Simulation summary

[a learned potential, on slabs that it relaxed and DFT didn't] Na₂Ge₃P₃ (C2/m): ⟨γ⟩_Wulff (MLIP-relaxed slabs, not DFT-relaxed) = 0.56 J/m2, percentage area of the dominant form in the equilibrium habit, from slabs optimised with a machine-learned interatomic potential and not DFT = 32 %, equilibrium crystal shape (ECS) flatness (slabs relaxed by ML potential, not DFT) = 1.58, elongation of the Wulff construction from slabs optimized with a machine learning interatomic potential but not with DFT = 1.31, Wulff shape sphericity (MLIP-relaxed slabs, no DFT relaxation) = 0.85
[a learned potential, on slabs that it relaxed and DFT didn't] HfMo2O8 (P63/m): ⟨γ⟩_Wulff (MLIP-relaxed slabs, not DFT-relaxed) = 0.49 J/m2, percentage area of the dominant form in the equilibrium habit, from slabs optimised with a machine-learned interatomic potential and not DFT = 69 %, equilibrium crystal shape (ECS) flatness (slabs relaxed by ML potential, not DFT) = 1, elongation of the Wulff construction from slabs optimized with a machine learning interatomic potential but not with DFT = 1.83, Wulff shape sphericity (MLIP-relaxed slabs, no DFT relaxation) = 0.88